Computed values

V3Cr2Ga (P-3m1) by GGA-PBEsol -> E_f -0.15 eV atom⁻¹
ordered Ag2Te0.5S2.5 (I4/m) by r²SCAN -> E_f -0.04 eV atom⁻¹
FeNi5 (C2/m) by r²SCAN -> E_f -0.05 eV atom⁻¹
CaF2-type NiSi2 by r²SCAN -> E_f -0.35 eV atom⁻¹ [experimental value: formation enthalpy = -87 kJ/mol, or -0.3 eV/atom]
YFe8In4 (I4/mmm) by r²SCAN -> E_f 0.02 eV atom⁻¹
In5As3S3 (Cm) by r²SCAN+rVV10 -> E_f -0.51 eV atom⁻¹
AlSI (P21/m) by r²SCAN -> E_f -1.01 eV atom⁻¹
As2S5 (Fdd2) by r²SCAN+rVV10 -> E_f -0.08 eV atom⁻¹ [experimental value: As2S5 (amorphous): formation enthalpy = -0.2153 eV/atom (298 K)]